First-principles data

compound, space group, system, functional, remark, result
substitutional S on Al sites at the Σ5 (310)[001] STGB in L1₂ Al₃Sc, -, segregant areal density 1.89 nm^-2, r2SCAN, -, minimum S-Al distance 2.29 Å; minimum S-Sc distance 2.64 Å; expansion normal to the boundary relative to the clean boundary 0.11 Å
W-terminated WC-type WC(0001) / fcc Cu(111) junction, -, "sequence from the lowest layer up, 3:4 near-coincidence of surface cells, strains within 0.1%, 30° rotation between one crystal's close-packed rows and the next's", r2SCAN, an idealized interface, bottom WC net charge per area (Bader partitioning) 2.3 e/nm²; top Cu net Bader charge per unit interface area -2.3 e/nm²
conversion of surface-bound IrF₆ and Si(CH₃)₃ into surface-bound IrF₅ and SiF(CH₃)₃ on Ir(111), -, -, optB88-vdW//rev-vdW-DF2, this method puts whole depositions too far uphill, reaction energy with each species adsorbed separately -1.35 eV
MoSi₂, I4/mmm, "freestanding 0.68 nm (110) film, 3 atomic layers thick, top surface covered by an ordered hydrogen overlayer at 5.6 atoms nm⁻²", PBEsol on rescaled r²SCAN geometries, not checked against measurements, "adsorption energy per H atom relative to ½ H₂ (negative = bound, no ZPE) -0.22 eV"
B at the Cu(111)/Ru(0001) coincidence interface, -, "interfacial solute density of one atom per 0.72 nm², 13:12 surface cells in coincidence at 16.1°, ruthenium layer strained by -2.7% and -2.7%", PBEsol, "not checked against measurements; an idealized interface, with no sites tried inside the Ru", "ΔE_seg for the lowest-energy segregation site, bulk Cu interstitial reference (negative = attractive) -1.63 eV"
am-InGaZnO₄, -, "O atom (neighbours Ga at 1.89 Å (which has 4 O), Zn at 1.96 Å (4 O), Zn at 1.99 Å (4 O), Zn at 2.00 Å (4 O)), sample 6, generated by quenching, no defect introduced, smeared by 1 eV, energy axis anchored to the peak position measured for ZnO", LAK with a full core hole on r²SCAN geometries, not checked against measurements; a learned potential made the glass, absolute height of the 1st of 2 peaks in the oxygen K-edge absorption spectrum 1.30 Mb; oxygen K-edge photoabsorption cross section at peak 2 of 2 0.46 Mb
H-covered Si(110), -, "reaction BH3(g) + H* → BH2* + H2(g) (exchange with a surface group; the two bonds swap partners) at a surface Si atom, 1.25 nm² cell", r²SCAN+rVV10, -, change in the pre-reaction adsorption energy on including ZPE 0.13 eV; change in zero-point energy from the separated reactants to the separated products -0.09 eV
alpha-Al2O3, R-3c, "interstitial Rh, charge -1, atom: Al with 5 O at 1.77 to 2.13 Å and 1 Rh at 2.20 Å, 2.1 Å from the defect", HSE06 ΔSCF on r²SCAN geometries, "such values missed their lab check, which had only other elements", Al 2p core-level shift relative to the perfect crystal -1.29 eV
amorphous In-Ga-Zn-O (In:Ga:Zn = 5:1:3), -, "O atom (bonded to 3 In and 1 Zn; 3.82 Å from the defect) at an O vacancy holding one H (charge +1; as H on metal; the missing O was bonded to 2 In, 1 Ga and 1 Zn; nearest metals Ga at 2.0 Å, In at 2.3 Å, In at 2.5 Å, Zn at 2.5 Å and In at 3.4 Å)", r2SCAN, such values missed their lab check; a learned potential made the glass, ¹⁷O C_Q 3.74 MHz; EFG asymmetry parameter η 0.38
wurtzite GaN, -, "germanium incorporated on the nitrogen sublattice (Ge(N)), net spin moment: 3 μB for charge +2, 2 μB for charge +1, metastable defect configuration for charge +1", DD-r²SCAN, -, "ΔQ in the one-dimensional configuration coordinate diagram (+2/+1) 1.76 amu^½ Å; max. atomic displacement, +2/+1 0.10 Å"
initially bare rutile SnO₂(110) surface at HCl coverage of 4.7 nm⁻², -, "reaction HCl(g) → HCl(surface, split or whole), A = 1.29 nm² per surface cell", HSE06//r²SCAN+rVV10, not checked against measurements; sensitive to the slab's thickness, "avg. reaction energy, zero to current coverage -1.81 eV; average ΔE of reaction over the coverage range from 3.1 per nm² to the present coverage -1.38 eV"
(9̄ 16 7̄)/(1̄ 1 0) asymmetric tilt boundary of fcc rhodium with a 25.9° rotation around the common [111] axis, -, -, r²SCAN + Landauer transport, this method missed its lab check, specific resistance 0.425 fΩ m²; mean electron reflection probability for incidence from the (9̄ 16 7̄) grain 49.3 %; mean electron reflection probability for incidence from the (1̄ 1 0) grain 49.9 %; conductance per area from the Landauer formula 1.168 ×10¹⁵ S/m²
gaseous HfOBr, -, name: bromooxohafnium, binary-encounter-Bethe (BEB) theory on Hartree-Fock orbitals with an ωB97M-V threshold, not checked against measurements; Hartree-Fock's electronic state may differ from DFT's, 50 eV total electron ionisation (EI) cross-section 9.42 Å²; 70 eV total electron ionisation (EI) cross-section 9.71 Å²; 100 eV total electron ionisation (EI) cross-section 9.30 Å²; 200 eV total electron ionisation (EI) cross-section 7.28 Å²; 500 eV total electron ionisation (EI) cross-section 4.25 Å²; 1000 eV total electron ionisation (EI) cross-section 2.57 Å²
gas-phase reaction InCl2(NCO) → InCl2 + NCO, -, -, a collision-limit estimate on r²SCAN-D4//PBE0-D3(BJ), not checked against measurements, "maximum possible log10 k∞ at 200 °C, k∞ in s⁻¹ -17.4; maximum possible log10 k∞ at 300 °C, k∞ in s⁻¹ -11.2; maximum possible log10 k∞ at 400 °C, k∞ in s⁻¹ -6.8"
gas-phase dissociative electron attachment e⁻ + Sb(OEt)2 → Sb(OEt) + OEt⁻, -, -, r²SCAN-D4//ωB97X-D3(BJ), not checked against measurements, reaction threshold energy from thermochemistry at 0 K 1.18 eV
a-InZnO (In:Zn = 1:3), -, "O atom (bonded to 2 In and 2 Zn at 1.98 to 2.25 Å), no defects, quench #1", r²SCAN with semicore states, such values missed their lab check; a learned potential made the glass, ¹⁷O C_Q 1.77 MHz
a-InZnO (In:Zn = 1:1), -, "O atom (bonded to 3 In and 2 Zn at 2.16 to 2.40 Å), no defects, quench #4", r2SCAN, "such values missed their lab check; a learned potential made the glass; the sign means little, as η is near 1", ¹⁷O C_Q -1.72 MHz; EFG asymmetry parameter η 0.90
wurtzite AlN, P63mc, "Ag on Al's site, in its lowest form at each charge", DD-r²SCAN, not checked against measurements, "P_min (q = 0), lowest principal value of the elastic dipole tensor P_ij (P > 0 for expansion) 10.2 eV; intermediate eigenvalue of the elastic dipole tensor in charge state 0 (positive for lattice expansion) 10.5 eV; largest principal value of the elastic dipole tensor in charge state 0 (positive for lattice expansion) 15.7 eV"
Cu_Si at the (114)[11̄0] symmetric tilt grain boundary in C11b WSi₂, -, solute concentration at the boundary of 1 atom/0.82 nm², PBEsol, not checked against measurements, "lowest segregation energy, referenced to a substitutional site in bulk WSi₂ (negative values favour segregation) -1.15 eV"
AlMe3 adsorbed on the bare (110) surface of GaP, -, "undissociated, 0.80 molecules/nm²", r²SCAN+rVV10, -, deformation energy of the surface 0.61 eV; adsorbate contribution to the deformation energy 2.48 eV; adsorbate-surface interaction energy relative to the deformed fragments -4.51 eV; change in nonlocal dispersion energy on adsorption -0.36 eV
wurtzite GaN containing 33.3 at.% scandium relative to total cations, -, "(0001) film, ε_xx = ε_yy = -2%, single SQS cell (Ga₃₂Sc₁₆N₄₈)", r²SCAN+rVV10, this method missed its lab check, high-frequency dielectric constant perpendicular to the c axis 5.69; electronic dielectric constant along [0001] 5.89
gaseous Ga(SiH3)Cl2, -, -, PBE0-D3(BJ), -, "d(Ga-Si), centre to ligand 2.382 Å; d(Ga-Cl), centre to ligand 2.135 Å; intrinsic atomic orbital charge on the central Ga 0.61 e; q_Bader(Ga), central atom 1.05 e"
dissociation of adsorbed Si₂H₆ into 2 adsorbed SiH₃ on the Si-terminated NiSi₂(111) surface, -, -, optB88-vdW//rev-vdW-DF2, not checked against measurements, reaction energy with each species adsorbed separately -1.03 eV
baddeleyite-type HfO₂, -, "V(O)-mediated C(O) diffusion, path: the lowest for long-range travel along one line, charge 0", PBEsol, not checked against measurements, "E_mig 2.74 eV; migration volume (positive if pressure raises the barrier) 11.5 Å³; ∂E_m/∂ε_biax in the (001) plane, tensile strain positive 32 meV/%; dE_m/dε (uniaxial stress ∥ [100], tensile ε > 0) -192 meV/%"